Simulation summary

- HfZrO4 in Pc, Si substitutional on Hf complexed with a W substitutional on Hf, polar orthorhombic, layer-by-layer Hf/Zr ordering on (001), defect charge -1, total spin 3/2, defect point group ≈ C1: PBEsol on HSE06 geometries net spin on all the Hf atoms 0.06 electrons, net spin on all the O atoms 0.73 electrons, net spin on all the Si atoms 0.00 electrons, net spin on all the W atoms 1.98 electrons, net spin on all the Zr atoms 0.23 electrons
- baddeleyite-type HfO2, Sc substitutional on Hf complexed with a Zr substitutional on Hf, 0 charge state, S = 1/2, symmetry close to C1: DD-PBE0 on HSE06 geometries net spin on all the Hf atoms -0.03 electrons, net spin on all the O atoms 1.04 electrons, net spin on all the Sc atoms -0.01 electrons, net spin on all the Zr atoms 0.00 electrons